Calculated properties

GGA-PBEsol predicts that the (11-20) face of Fe5Pt intermetallic in #166 (3.9 Å film) (remark: not the ground state) has a net magnetic moment of 2.51 μB/atom.
GGA-PBEsol predicts that ordered Ta0.8Nb0.2C in #87 (remark: without LO-TO splitting) has a highest zone-center phonon frequency of 640 cm-1.
SCAN+rVV10 predicts that calcium zirconium oxide (Ca2ZrO4) in #55 has a hole mass (harmonic mean over directions) of 1.732 m_e.
r²SCAN predicts that Sr2CaLaNi8 intermetallic in #160 has a formation energy of -0.05 eV/atom.
PBEsol+DMFT gives the (100) face of hafnium molybdenum oxide (HfMoO4) in #65 (10.0 Å film) a largest lasting moment of a d shell in the paramagnet of 2.223 μB and a largest instantaneous moment of a d shell of 2.540 μB.
HSE predicts that Mg substituting for Ti in TiV3 in Fm-3m (1 in 8) has a substitution energy of 0.96 eV.
GGA-PBEsol gives the Sc_{Ca} defect in calcium copper sulfide (CaCu3S3) in #148 (1 in 8) a density of states within about 0.4 eV of the Fermi level of 0.607 states/eV per atom.
GGA-PBEsol predicts that the Mg_{Ti} defect in titanium manganese germanide (TiMn2Ge) in #225 (1 in 8) has a density of states within about 0.4 eV of the Fermi level of 0.788 states/eV per atom, a spin polarisation near the Fermi level of -74.90 %, a net spin moment of the cell of 17.53 μB and a largest spin moment on one atom of 1.445 μB.